| Crystal | Symmetry | Case | Theory | Remark | Result | lab value |
|---|---|---|---|---|---|---|
| CoNiGeSi(100) surface | #4 | 9.1 Å thick layer | GGA-PBE | - | near-Fermi-level density of states (DOS, window half-width ≈ 0.2 eV) 0.538 states/eV per atom | - |
| Heusler Ru2FeSn | - | - | WC | doubtful: it includes the strain energy of another functional's geometry | E_f 0.01 eV per atom | - |
| kalsilite (KAlSiO4) | P63 | - | r²SCAN | - | theoretical largest energy gap near the Fermi level 5.221 eV; theoretical HOMO-LUMO gap 5.221 eV | - |
| MgHg2 | I4/mmm | (100) surface, 9.5 Å film | GGA-PBE | - | work function φ 3.99 eV | - |
| SiO2 | I-4 | (110) surface, 18.5 Å film | DFT-LDA | - | EA 4.24 eV | SiO2 (amorphous): electron affinity 0.9 eV (298 K) |
| ordered Sc0.75Al0.25N(010) surface | #12 | 7.7 Å thick layer | optB88-vdW | doubtful: it includes the strain energy of another functional's geometry | surface formation energy 3.07 J m⁻² | - |
| TiMoSi4 | F222 | - | GGA-PBE | doubtful: it includes the strain energy of another functional's geometry | E_f -0.50 eV per atom | - |
| IrO2 | P42/mnm | neutral O vacancy, 24-atom cell, O-rich | SevenNet-l3i5 (machine-learned potential) | - | E_form 3.61 eV | - |
| plumbous fluoride (PbF2) | #225 | (111) surface plane, 3.5 Å thick layer | GGA-PBE | - | E_vac − E_VBM 6.84 eV | - |
| In2Ga4AsSb5 | #6 | - | GGA-PBEsol | doubtful | near-Fermi-level density of states (DOS, window half-width ≈ 0.4 eV) 0.072 states/eV per atom | - |
| ditantalum pentoxide (Ta2O5) | #65 | (010) surface plane, 13.1 Å thick layer | PET-MAD-S 1.6 (machine-learned potential) | - | surface formation energy 0.77 J m⁻² | - |
| zirconium titanium molybdenum silicide ZrTi3Mo4Si8 | #5 | - | r²SCAN | - | near-Fermi-level density of states (DOS, window half-width ≈ 0.4 eV) 0.536 states/eV per atom | - |